Calculated properties

Q: What does DFT-r2SCAN give for B on Ga's site next to Mg on Ga's site in wurtzite GaN (P63mc) (charge 0, C1 symmetry, local vibrational mode: the 9th highest of 9, in a phonon gap) (remark: its lab check passed, but had no case like this)?
A: The vibrational frequency in the harmonic approximation is 411 cm⁻¹ and the harmonic wavenumber ν̃ after ¹¹B → ¹⁰B isotope substitution of the defect boron atom is 414 cm⁻¹.

Q: What does rev-vdW-DF2 give for AlH3(N(CH3)3) adsorbed on Al/Ni-terminated NiAl(110) precovered with 1.2 iPr-dad per nm² (1.64 nm² cell, iPr-dad: 1,4-diisopropyl-1,4-diazabutadiene) (remark: this method missed its lab check on clean surfaces)?
A: The adsorbate binding energy (negative = attractive) is -1.78 eV.

Task: estimate the PBEsol + harmonic transition-state theory on rescaled r²SCAN geometries and vibrations result for B hopping between interstitial positions in N1 Ti2 (#136) (direction of minimum diffusivity, lying in the (001) plane) (remark: not checked against measurements; one saddle of the network is mostly a move of host atoms, with an assumed prefactor).
Answer: log₁₀[D(100 °C)/(m² s⁻¹)] -44.8, log₁₀[D(400 °C)/(m² s⁻¹)] -27.9, log₁₀[D(800 °C)/(m² s⁻¹)] -20.2, diffusion activation energy Q (from the slope of the Arrhenius plot at 400 °C) 2.79 eV and common logarithm of the diffusion frequency factor D₀ in m²/s at 400 °C -7.0

Task: estimate the HSE06 ΔSCF on r²SCAN geometries result for an O atom (neighbours In at 2.12 Å (which has 5 O), In at 2.23 Å (6 O), In at 2.40 Å (6 O), In at 2.43 Å (6 O); 1.73 Å from the defect) at an O vacancy with one H 4.1 Å away (charge +1; as H on metal; the missing O was bonded to 4 In; the metals nearest to the vacant site are In at 2.2 Å, In at 2.3 Å, In at 2.5 Å, In at 2.7 Å and Zn at 2.9 Å) in amorphous In-Zn oxide (In:Zn = 5:1) (remark: not checked against measurements; a learned potential made the glass; without the cell's charged background, about 0.2 eV higher per unit of positive charge).
Answer: O 1s core-level binding energy shift relative to the O average in the defect-free film 0.10 eV

Q: What does binary-encounter-Bethe (BEB) theory on G0W0 levels//ωB97X-D3(BJ) give for gaseous ScCl2(OEt) (name: dichloro(ethoxo)scandium) (remark: not checked against measurements)?
A: The total electron ionization cross section at 100 eV is 17.4 Å², the total electron ionization cross section at 200 eV is 13.8 Å², the total electron ionization cross section at 500 eV is 8.07 Å² and the total electron ionization cross section at 1000 eV is 4.89 Å².

Task: estimate the transition-state theory on rev-vdW-DF2//r²SCAN+rVV10 result for the etch step *Ga + *AsH + HCl(g) + H2O(g) → *Ga-Cl + *AsH-H + H2O(g) (HCl splitting its H-Cl bond over Ga and AsH, with H2O as the proton's relay) on GaAs(100)-(2×2) terminated by As dimers each carrying one H (1.28 nm² supercell) (remark: not checked against measurements).
Answer: log10 of the first-order rate constant in s⁻¹ for reaction of the adsorbed reactant at 25 °C -1.8, log10 of the first-order rate constant in s⁻¹ for reaction of the adsorbed reactant at 250 °C 3.7 and log10 of the first-order rate constant in s⁻¹ for reaction of the adsorbed reactant at 600 °C 6.5

Q: What does DFT-r2SCAN give for interstitial C at the metastable form of the coincidence interface of Si-terminated NiSi2(111) with N-terminated TiN(111) (one solute atom per 0.88 nm², matched at 7:12 surface cells, rotated by 10.9°, TiN strained by -2.8% and -2.8%) (remark: not checked against measurements; an idealized interface, with no sites tried inside the TiN; the clean interface may be only metastable; the fracture surfaces are metastable; the conductor would break within itself first)?
A: The E_seg,FS (interstitial site in bulk NiSi₂, solute on the NiSi₂ fracture surface, negative if favourable) is -2.34 eV.

Q: What does r²SCAN+rVV10 give for the band of the symmetric C-H stretch of CH3 bonded to C (3 modes per cell) at the reacting site after the step AsH2C(CH3)3(g) → AsHC(CH3)3* + H* (at two bonded surface atoms (bare Al and bare As)) on clean AlAs(110) (1.4 nm² cell) (remark: not checked against measurements; the product may have lower forms)?
A: The IR intensity per cell with the field normal to the surface is 50 km/mol.